The N-Cl pair (N_{O}–Cl_{O}) in alpha-alumina [R3̄c] (charge +1, spin 1/2, about C1 symmetry, nucleus: O with 4 Al at 1.86 to 1.98 Å, 2.71 Å from the atom with the most spin) was studied in PBEsol on HSE06 geometries, where its isotropic ¹⁷O hyperfine coupling a equals -2.20 MHz, its axial ¹⁷O hyperfine coupling b (A∥ = a + 2b) equals -3.85 MHz, its quadrupole coupling eQVzz/h of ¹⁷O equals 2.10 MHz and its net spin on the atom (in its Voronoi cell) equals 0.022 electrons.
Sr on La's site next to interstitial H in hexagonal La2O3 [P-3m1] (charge -1, spin 1/2, about Cs symmetry, nucleus: O with 3 La at 2.32 to 2.41 Å, 1 Sr at 2.44 Å and 1 H at 2.47 Å, 2.47 Å from the atom with the most spin, mean of 2 alike) was studied in DD-PBE0 on HSE06 geometries (remark: this charge is never the stable one), where its isotropic ¹⁷O hyperfine coupling a equals -12.6 MHz, its axial ¹⁷O hyperfine coupling b (A∥ = a + 2b) equals -10.6 MHz, its quadrupole coupling eQVzz/h of ¹⁷O equals 0.56 MHz and its net spin on the atom (in its Voronoi cell) equals 0.060 electrons.